First-principles data

crystal  symmetry  method  remark  bulk modulus divided by modulus of rigidity  compressional wave velocity [km/s]  transverse sound velocity [km/s]  mean sound velocity vm [km/s]  Debye temperature θD [K]  theoretical minimum κL [W m⁻¹ K⁻¹]
tetragonal SrAg12  No. 139  DFT (r2SCAN)  metallic, and in good metals electrons carry most of the heat  3.62  3.53  1.58  1.79  198  0.52